Computed values

Calculations on Co(CO)3(NO) adsorbed on CoSi2(110) exposing both Co and Si atoms with rev-vdW-DF2 (remark: a bond is so stretched that an adsorbate may be little more than its pieces; a ligand is bound by another atom than usual) yield a N-O bond length within the adsorbate of 1.30 Å.